First-principles data

Formula  Symmetry  Case  Method  Remark  Result
beta-Si3N4  P63/m  Ge on N's site, charge +2, spin 1/2, on the N site with 3 Si at a mean 1.73 Å, about C1 symmetry, nucleus: N with 3 Si at 1.68 to 1.75 Å, 3.24 Å from the atom with the most spin  PBEsol on HSE06 geometries  this charge is never the stable one  ¹⁴N Fermi contact hyperfine constant 4.56 MHz; ¹⁴N anisotropic hyperfine constant b (A∥ = a + 2b) 2.28 MHz; ¹⁴N nuclear quadrupole coupling constant -1.85 MHz; atomic spin population (Voronoi partitioning) 0.043 electrons
wurtzite AlN  No. 186  Al vacancy defect (VAl), charge -1, spin 1, about Cs symmetry, nucleus: N with 4 Al at 1.88 to 1.90 Å, 2.91 Å from the atom with the most spin, mean of 2 alike  r2SCAN on HSE06 geometries  in a test radical the isotropic part was over 25% off the all-electron value  ¹⁴N Fermi contact hyperfine constant 2.07 MHz; ¹⁴N anisotropic hyperfine constant b (A∥ = a + 2b) 1.13 MHz